Computed values

## intermetallic Ir2AuZn3 in Cmmm
PET-OMAD-S (machine-learned potential) results
shear modulus (Hill average): 69.27 GPa
Young's modulus (Hill average): 185.6 GPa
Poisson's ratio (Hill average): 0.340
longitudinal speed of sound in a polycrystal: 4.291 km/s
transverse speed of sound in a polycrystal: 2.112 km/s
elastic Debye temperature: 294.0 K

## HfMo5Ge2 in P-4m2
MACE-MPA-0 (machine-learned potential) results
shear modulus (Hill average): 98.61 GPa
Young's modulus (Hill average): 261.5 GPa
elastic constant C11: 450.7 GPa
elastic constant C12: 173.7 GPa
elastic constant C13: 156.3 GPa
elastic constant C33: 389.6 GPa